Simulation summary

[r²SCAN+rVV10] Ru (0001), bare, reaction RuCp2 → C10H9Ru* + H* (by C-H scission; RuCp2 = bis(cyclopentadienyl)ruthenium) at a full inhibitor layer of butanal (bound by butanal → C4H7O* + ½ H2; 3.8 per nm²), less one molecule per cell,, surface cell area 1.57 nm² (remark: not checked against measurements; the inhibitors move aside, over an unknown barrier): ETS relative to the separated reactants = -0.67 eV, Ea from the adsorbed state = 0.22 eV, TS energy on the inhibited surface relative to that on the uninhibited surface, each at its best site = 1.41 eV, energy of the adsorbed products relative to the separated reactants = -1.56 eV